DFT-PBEsol run on Hf3SnGe2Si2O16 in C2, monoclinic finished: energy of mixing from Sn2GeSiO8 and Hf2GeSiO8 in the I-4 structure = -2.789 meV/atom